Calculated properties

Crystal  Space group  Method  Remark  Result
GaSBr  Pca21  r2SCAN+rVV10  -  hole density-of-states effective mass 4.2 m_0; effective valence band density of states (300 K) 2.2e+20 per cm³; energy separation ΔE to the next valence band 0.01 eV
CuRh₃Y₄  #123  r2SCAN  -  reflectivity at 450 nm 38 %; reflectivity at 550 nm 41 %; reflectivity at 633 nm 52 %; reflectivity at 650 nm 55 %
CuIS₃  #1  r2SCAN+rVV10  -  m* of holes at 18° from the normal to (100) 0.63 m_0; hole mass 15° off [1−11] 2.6 m_0; hole mass 11° off [011] 3.4 m_0
Mn9Fe2N8  C2/m  r2SCAN  -  average volume per atom 10.0 A^3/atom
Cu₂HfS₄Zn  #121  r2SCAN shifted to the HSE06 gap  -  calculated absorption onset energy minus bandgap 0.37 eV; threshold energy for direct absorption of 10 per micrometer 3.22 eV; direct absorption coefficient at 589 nm 0.00 per μm; ideal solar cell efficiency η (thickness L = 0.5 μm, direct absorption) 8.8 %
Ag₄Mn₃Te₈  #166  r2SCAN+rVV10  -  mean Ag Bader volume 21.7 Å³; mean Mn Bader volume 12.8 Å³; mean Te Bader volume 34.1 Å³
Fe₂InPt₉  #123  r2SCAN  -  unscreened plasma frequency 3.73 eV; vF,rms 3.46 ×10⁵ m/s; electrical resistivity times electron MFP 13.5 ×10⁻¹⁶ Ω m²; smallest intraband plasma frequency 3.03 eV; ωp,max 4.03 eV; ρλ along the most favorable axis 11.4 ×10⁻¹⁶ Ω m²
CrNi9Si2  P4/mmm  r2SCAN  -  main component Vzz of the EFG tensor at Cr 2.08 ×10²¹ V/m²; EFG asymmetry (Cr) 0.00; size of the Cr NMR quadrupolar coupling CQ 7.55 MHz; highest NQR transition frequency for Cr 3.77 MHz; main component Vzz of the EFG tensor at Si -0.02 ×10²¹ V/m²
La₃N₆TaY₂  #12  r2SCAN  -  D(EF) 0.23 per eV per atom
AuPdV₃  #107  r2SCAN  metallic, and in good metals electrons carry most of the heat  Pugh's ductility index (B/G) 3.04; speed of sound (longitudinal) 4.64 km/s; shear wave velocity 2.22 km/s; mean sound velocity vm 2.49 km/s; θD 304 K; κ_min 0.85 W m-1 K-1
NiPd₂Sc₃Sn₃  #189  r2SCAN  -  DOS at EF with SOC 0.26 per eV per atom
B₃HfZr  #63  r2SCAN  -  main component Vzz of the EFG tensor at Hf -12.9 ×10²¹ V/m²; EFG asymmetry (Hf) 0.23; size of the Hf NMR quadrupolar coupling CQ 1051 MHz; highest NQR transition frequency for Hf 224 MHz; main component Vzz of the EFG tensor at Zr 3.93 ×10²¹ V/m²; EFG asymmetry (Zr) 0.10
MnNiO₁₂V₄  #5  r2SCAN+U  -  electron DOS mass mde 5.3 m_0; Nc at 300 K 3.1e+20 per cm³; separation between the lowest conduction band and the next one of the same spin 0.00 eV; energy separation to the opposite-spin conduction band minimum 0.06 eV; mh* 27 m_0; hole density-of-states effective mass 12 m_0
Cs2HgCdCl6  Fm-3m  r2SCAN+rVV10  -  Cl 3p orbital occupancy per atom 5.7; chlorine 3p band centre (filled states only, valence band top at zero) -1.63 eV
CoF₆Pu  #148  r2SCAN+U  -  net magnetization 0.12 μB per atom
KNiPaS₃  #63  r2SCAN shifted to the HSE06 gap  -  n∞ 2.82; ε_inf 7.93; real refractive index (589 nm) 3.57; long-wavelength refractive-index anisotropy 0.808; birefringence Δn at 589 nm 1.562; threshold energy for direct absorption of 1 per micrometer 1.60 eV
PdPtAu2  R3m  r2SCAN  -  reflectivity at 450 nm 59 %; reflectivity at 550 nm 65 %; reflectivity at 633 nm 65 %; reflectivity at 650 nm 65 %
Cu₂NbTi₂Zn₅  #127  r2SCAN  -  worst-axis ρ0λ 28.0 ×10⁻¹⁶ Ω m²
LaPt4Zn6  P-6m2  r2SCAN  -  worst-axis ρ0λ 34.0 ×10⁻¹⁶ Ω m²
Y3ONTe2  Pnma  r2SCAN  -  Y 4d orbital occupancy per atom 1.6; yttrium 4d band centre (filled states only, valence band top at zero) -2.83 eV; O 2p orbital occupancy per atom 4.9; oxygen 2p band centre (filled states only, valence band top at zero) -3.93 eV; N 2p orbital occupancy per atom 4.1; nitrogen 2p band centre (filled states only, valence band top at zero) -1.94 eV
CoH₃Zr  #63  r2SCAN  -  size of the Co NMR quadrupolar coupling CQ 63.1 MHz; highest NQR transition frequency for Co 13.3 MHz
Tl5I3Br2  C2/m  r2SCAN+rVV10  -  bromine 4p band centre (filled states only, valence band top at zero) -2.17 eV
CsTi(C₂O₄)₂·5H₂O  #11  HSE06  -  calculated Eg (direct) 3.04 eV
CoKO₉P₃  #188  r2SCAN+U  -  B0 68 GPa
Al₈Ca₃Cu₃  #12  r2SCAN  -  hyperbolic bandwidth 0.00 eV; mean imaginary part of the interband dielectric function from 800 to 2500 nm 42
BaCaMoO₆Sr  #216  r2SCAN  -  ΔE_hull 37 meV atom⁻¹; energy of cohesion 5.76 eV/atom; D_calc 5.27 g cm⁻³
HHgISe  #160  r2SCAN+rVV10  -  DOS at EF with SOC 0.00 per eV per atom
cubic F₂Sr  #225  r2SCAN  -  average Bader charge of Sr 1.72 e; average Bader charge of F -0.86 e
L12 Mn₃Rh  #221  r2SCAN  -  Mn 3d contribution to N(EF) in states per eV per Mn atom 0.31; Rh 4d contribution to N(EF) in states per eV per Rh atom 0.18
NbTa₃Ti₂  #11  r2SCAN  -  net magnetization 0.00 μB per atom
Cr₅Os  #123  r2SCAN  -  imaginary part of the interband dielectric function at 0.5 eV 44; imaginary part of the interband dielectric function at 0.75 eV 25; imaginary part of the interband dielectric function at 1 eV 23; imaginary part of the interband dielectric function at 1.25 eV 23; imaginary part of the interband dielectric function at 1.5 eV 23; imaginary part of the interband dielectric function at 2 eV 34
AlGeLa  #109  r2SCAN  -  mean imaginary part of the interband dielectric function from 800 to 2500 nm 38